DFT results

Formula	Space group	Theory	Remark	Result
LiMoS$_2$	No. 2	r2SCAN	-	magnetic moment per atom 0.00 Bohr magnetons per atom
I$_3$TaTe	No. 12	r2SCAN+D4	-	crystal density 6.35 g/cm3; E$_{compound}$ − E$_{competing}$ phases 66 meV atom⁻¹; N(E$_F$) 0.24 per eV per atom
Pt$_2$Sc$_2$Sn	No. 127	the RPA on formation and cohesion (on PBEsol's orbitals)	from white Sn	energy of formation from the elements within the RPA -1.13 eV/atom
CsAgCrF6	Imma	r2SCAN+rVV10	-	crystal density 4.73 g/cm3; E$_{compound}$ − E$_{competing}$ phases 5 meV atom⁻¹; cohesive energy E$_c$ 4.04 eV/atom; N(E$_F$) 0.65 per eV per atom
BaCuSe$_3$Y	No. 63	r2SCAN+rVV10	-	volume 25.5 Å3/atom
PtSr	No. 221	r2SCAN	-	crystal density 9.58 g/cm3; E$_{compound}$ − E$_{competing}$ phases 113 meV atom⁻¹; cohesive energy E$_c$ 4.53 eV/atom; N(E$_F$) 0.14 per eV per atom
CsCuTe	No. 194	HSE06	-	volume 34.2 Å3/atom
ordered Mg$_{0.75}$Cd$_{0.25}$S	No. 215	DD-r2SCANH with spin-orbit coupling	-	difference between the lowest direct and fundamental band gaps (E$_{dir}$ − E$_g$) in DD-r2SCANH 0.00 eV
ordered Ir$_2$Te$_{0.5}$S$_{2.5}$	No. 18	r2SCAN+D4	-	volume 16.8 Å3/atom
F$_4$MnO$_2$Ti	No. 1	r2SCAN+U	-	highest magnetic moment on any atom 2.39 μB; net magnetization 0.00 T; FM stabilisation energy against the most favourable competing order -4 meV per magnetic atom
Li4SmTl4Pb	P4/m	r2SCAN	-	volume 22.8 Å3/atom
Ba2CaMoO6	I4/m	HSE06	-	computed electronic band gap 3.62 eV